First-principles data

Calculations on Ni$_7$GaSb$_2$ (space group No. 139) with r2SCAN yield a calculated band gap of 0.00 eV.